LaNiTeO6 (No. 5) | r²SCAN+U | electron mass (at 14° from [101]) 1.9 m_e | electron mass (along b) 5.2 m_e | electron mass (at 14° from [10−1]) 7.1 m_e